Calculated properties

According to DFT (r2SCAN), Cd substituting for Zn at the Zn core of a 30° Shockley partial in cubic ZnTe in F-43m, No. 216 (Burgers vector 1/6⟨112⟩, line along ⟨110⟩, glide plane (111), core structure: glide set, unreconstructed, one defect per 17.3 Å of line) (remark: this method missed its lab check in Si) has a dislocation binding energy of the defect with charge 0, positive if attractive of 0.11 eV.
According to HSE06 ΔSCF on r²SCAN+rVV10 geometries, a C atom (in a molecule with no bond to the surface; bonded to 2 O and C) of intact adsorbed acetic acid on α-quartz SiO2(0001) with 9.7 geminal silanols per nm² (coverage 0.70 per nm²) (remark: not checked against measurements; less sure, as electrons probably drifted into a level that the hole pulls down) has a C 1s core-level shift with respect to C bound to 2 O and another C in gaseous AcOH of 0.39 eV.